Compound  Symmetry  Case  Functional  Remark  Result
Sn3TiO8  Immm  -  r2SCAN meta-GGA  -  orientationally averaged effective hole mass (harmonic average) 1.552 m₀; energy of mixing ΔE_mix (reference states: SnO2 and TiO2, both in space group P42/mnm) 23.81 meV per atom
2H-MoSSe  P6_3mc  freestanding sheet, 3 layers  rev-vdW-DF2  doubtful: the gap is so narrow that the bands may be inverted  orientationally averaged effective hole mass (harmonic average) 1.302 m₀
ZnHfN2  I-42d  -  DFT (PBEsol)  doubtful  orientationally averaged effective hole mass (harmonic average) 1.370 m₀
Te2As2S  R-3m  -  DFT-LDA  -  orientationally averaged effective hole mass (harmonic average) 0.292 m₀; Voigt–Reuss–Hill shear modulus 26.65 GPa; VRH Young's modulus 65.98 GPa; elastic constant C11 118.0 GPa; elastic constant C12 26.30 GPa
Ca4GeS5  I4  -  DFT (PBEsol)  -  orientationally averaged effective hole mass (harmonic average) 0.591 m₀; median photon energy of the optical transitions 4.876 eV
CoAsO4  Imma  -  r2SCAN meta-GGA  doubtful  orientationally averaged effective hole mass (harmonic average) 6.193 m₀
SnGe3Se3Te  R3m  -  DFT (PBEsol)  doubtful: the gap is so narrow that the bands may be inverted  orientationally averaged effective hole mass (harmonic average) 0.203 m₀
hafnium disulfide  R-3m  freestanding sheet, 3 layers  optB88-vdW  -  orientationally averaged effective hole mass (harmonic average) 0.272 m₀
Ga3TeSeS  Cm  freestanding sheet, 1 layer  DFT-LDA  -  orientationally averaged effective hole mass (harmonic average) 0.203 m₀
ZrHfSiGeO8  I-4m2  -  mBJ  -  orientationally averaged effective hole mass (harmonic average) 3.342 m₀
Ba3Si2GeO9  R-3m  -  mBJ  -  orientationally averaged effective hole mass (harmonic average) 1.931 m₀
MgLiNaTe2  Cm  -  DFT-LDA  -  orientationally averaged effective hole mass (harmonic average) 0.598 m₀
MgB2F8  C2/m  -  rVV10  doubtful  orientationally averaged effective hole mass (harmonic average) 7.612 m₀
AcFBrI  R3m  freestanding sheet, 2 layers  r²SCAN+D3(BJ)  -  orientationally averaged effective hole mass (harmonic average) 0.746 m₀
InAg3P2O8  C2/m  -  DFT (PBEsol)  doubtful  orientationally averaged effective hole mass (harmonic average) 5.052 m₀
Te2SeSO8  Cm  -  r2SCAN meta-GGA  -  orientationally averaged effective hole mass (harmonic average) 3.492 m₀; median photon energy of the optical transitions 6.967 eV; energy of mixing ΔE_mix (reference states: TeSO4 and TeSeO4, both in space group Ima2) -0.835 meV per atom
GaAlSb2  Cm  -  DFT (PBEsol)  -  orientationally averaged effective hole mass (harmonic average) 0.079 m₀
Tl2TeCl2Br4  C2/m  -  r²SCAN+rVV10  -  orientationally averaged effective hole mass (harmonic average) 3.204 m₀
PbSnAgYS4  P2/m  -  DFT (PBEsol)  doubtful  orientationally averaged effective hole mass (harmonic average) 0.263 m₀
AlScGaN2P  Cm  -  DFT (PBEsol)  doubtful  orientationally averaged effective hole mass (harmonic average) 0.476 m₀
CdZnBe2STe3  C2  -  HLE16  -  orientationally averaged effective hole mass (harmonic average) 0.447 m₀
Sn3S2Se4  C2/m  -  DFT-LDA  -  orientationally averaged effective hole mass (harmonic average) 0.485 m₀; Voigt–Reuss–Hill shear modulus 21.93 GPa; VRH Young's modulus 55.19 GPa; ν (Hill average) 0.259
HfZnCuLiS4  P222  -  DFT (PBEsol)  -  orientationally averaged effective hole mass (harmonic average) 1.306 m₀; Voigt–Reuss–Hill shear modulus 16.85 GPa; VRH Young's modulus 46.39 GPa; highest phonon frequency at q = 0 for the cell used in the calculation 398.6 1/cm; energy of mixing ΔE_mix (reference states: Cu2ZnHfS4 and Li2ZnHfS4, both in space group P-42m) 4.558 meV per atom; ν (Hill average) 0.376
Tl2Na3Br5  C2/m  -  rev-vdW-DF2  -  orientationally averaged effective hole mass (harmonic average) 1.023 m₀